{"formula": "monoclinic HfO2", "sg": "No. 14", "case": "C–Mg defect pair (C(O)–Mg(Hf)), charge -1, spin 1/2, on the O site with 3 Hf at a mean 2.08 Å, about C1 symmetry, nucleus: O with 4 Hf at 2.15 to 2.22 Å, 2.65 Å from the atom with the most spin", "xc": "HSE06 hybrid DFT", "remark": "this charge is never the stable one", "isotropic hyperfine parameter a for ¹⁷O [MHz]": -16.0, "uniaxial hyperfine constant b of the oxygen-17 nucleus (A∥ = a + 2b) [MHz]": -5.17, "net spin within the atom's Voronoi cell [electrons]": 0.033, "local s-channel spin population (PAW-sphere projection) [electrons]": 0.002, "p-projected spin magnetization within the atom's PAW sphere [electrons]": 0.023}